DFT results

When tetragonal BiLa$_{5}$As$_{4}$ (I4/mmm) is calculated with r2SCAN+rVV10, the minimum La–As interatomic distance is 3.03 Å and the minimum La–Bi interatomic distance is 3.14 Å.
We ran r²SCAN on tetragonal Sn$_{4}$ZnAu$_{3}$La$_{2}$ (P$\bar{4}$m2) and found that its average Bader charge of La is 1.59 e, its average Bader charge of Au is -1.16 e, its average Bader charge of Zn is -0.01 e and its average Bader charge of Sn is 0.07 e.
We ran r²SCAN on tetragonal In$_{2}$Sr$_{3}$O$_{5}$F$_{2}$ (I4/mmm) and found that its rigidity modulus is 35.5 GPa, its elastic modulus is 96.3 GPa, its Poisson ratio is 0.35, its D$_{calc}$ is 5.47 g/cm^3, its hydrostatic bulk modulus is 110 GPa and its universal anisotropic index is 0.63.
When rhombohedral YbRb$_{4}$I$_{6}$ (R$\bar{3}$c) is calculated with r2SCAN+rVV10, the VBM-referenced center of mass of the occupied I 5p partial DOS is -4.23 eV.
When tetragonal Au$_{3}$Ni (P4/mmm) is calculated with r²SCAN, the imaginary dielectric function ε$_{2}$ (interband only) at 0.5 eV is 165, the imaginary dielectric function ε$_{2}$ (interband only) at 0.75 eV is 113, the imaginary dielectric function ε$_{2}$ (interband only) at 1 eV is 62, the imaginary dielectric function ε$_{2}$ (interband only) at 1.25 eV is 34, the imaginary dielectric function ε$_{2}$ (interband only) at 1.5 eV is 23 and the imaginary dielectric function ε$_{2}$ (interband only) at 2 eV is 16.
When monoclinic GaIn$_{2}$LiI$_{4}$ (P2/m) is calculated with r2SCAN+rVV10, the iodine 5p occupation number per atom is 5.3 and the VBM-referenced center of mass of the occupied I 5p partial DOS is -3.22 eV.
When TlSrTbBr6 (P-31c) is calculated with r2SCAN+rVV10 shifted to the HSE06 gap, the long-wavelength index of refraction is 1.85, the ε$_{inf}$ is 3.42, the index of refraction n for 589 nm light is 1.90, the long-wavelength birefringence is 0.020, the Δn at 589 nm is 0.021 and the V-number is 24.
We ran r2SCAN+U on Sr2VO4 (P21/c) and found that its Pugh ratio (K/G) is 2.14, its P-wave velocity V$_{P}$ is 5.57 km/s, its v$_{t}$ is 2.99 km/s, its mean acoustic wave velocity is 3.34 km/s, its T$_{D}$ is 402 K and its minimal lattice thermal conductivity (k$_{min}$) is 1.1 W/m-K.